Simulation summary

Calculations on Nb2Ta3Mo4 (P-3m1) (on the lattice of Nb2W3Mo4) with r2SCAN meta-GGA yield an average nearest-neighbour interatomic distance of 2.718 Å and an average first-shell bond length around the Ta site of 2.908 Å. With GGA-PBEsol, we obtain for tetragonal InAlPSb (P-4m2) (remark: without LO-TO splitting) a highest-frequency Γ mode without LO–TO splitting of 372 cm^-1. With HSE06 hybrid DFT, we obtain for BaCF (C2/m) (+1.5% shear strain between [100] and [010]) an average nearest-neighbour interatomic distance of 2.188 Å, a shortest C–neighbor distance in the first coordination shell of 1.251 Å and a distance from carbon to the furthest atom in its first coordination sphere of 1.251 Å. With r2SCAN meta-GGA, we obtain for monoclinic Sr₂Ca₄SeTe₅ (C2/m) (uniaxial strain ε = -1% along [010]) a directionally averaged hole effective mass (harmonic mean) of 0.376 m_e, an energy difference ΔE with respect to the unstrained lattice of 0.640 meV atom⁻¹ and an applied uniaxial stress (σ > 0 for tension) of -0.583 GPa. Calculations on CsCl-type cesium bromide (Pm-3m) ((110) biaxial strain, ε = -0.8%) with HSE06 hybrid DFT yield a volume of 41.0 Å³ per atom. Calculations on triclinic C₁₄H₁₆Cl₂N₂O₆ (P-1) with r2SCAN+D4 yield a calculated band gap of 1.64 eV. With DFT-LDA, we obtain for cubic KP₆ (Pm-3m) a volume of 27.8 Å³ per atom. With GGA-PBEsol, we obtain for trigonal BaAgAlF₆ (P312) a min. optical phonon freq. at Γ (imag. as negative) of -38.39 cm^-1, an onset of the high-absorption region (α ≥ 10/μm) of 6.183 eV, an optical reflectance for 589 nm light of 4.487 %, a refractive index at 589 nm of 1.538, an extinction coefficient at 589 nm of 0.000 and a refractive index at 193 nm of 1.834. With TPSS, we obtain for CaPtGa6 (P4/mmm) an average DOS within approximately ±0.2 eV of the Fermi level of 0.279 states/eV per atom. With SevenNet-l3i5 (machine-learned potential), we obtain for tetragonal FeMn₄In₅ (P4/mmm) (remark: doubtful: it relaxed to a cell whose proportions differ from the given one's by over 8%) a min. optical phonon freq. at Γ (imag. as negative) of 38.73 cm^-1. Calculations on La2Au4Zn2AlGa (C222) (+3.6% shear strain between [100] and [010]) with HSEsol yield a calculated band gap of 0.00 eV. Calculations on orthorhombic CrIr₂Co (Pmmn) with PET-OMat-S (machine-learned potential) yield a volume of 12.7 Å³ per atom.